{"formula": "tetragonal Cu3AsO4", "sg": "I-42m", "xc": "r2SCAN", "average net Bader charge per Cu atom [e]": 0.74, "average net Bader charge per As atom [e]": 2.65, "average net Bader charge per O atom [e]": -1.22}